Computed values

At the r2SCAN+rVV10 level, monoclinic Sn₂TeSe₃ (space group No. 12) shows an average volume per atom of 28.0 A^3/atom.

According to r2SCAN+rVV10, orthorhombic TlInCl₂ (thallium indium chloride) (space group No. 51) has an effective hole mass mh* along the direction of largest mass of 2.23 m0, a separation ΔE between the top valence band and the next lower band at the hole band edge of 1.47 eV, a closest approach in energy of the next band to the lowest conduction band in the vicinity of the CBM of 0.08 eV, a minimum splitting between the top two valence bands near the VBM of 1.42 eV and a mean valence-band hole mass parallel to the layers of 0.26 m0.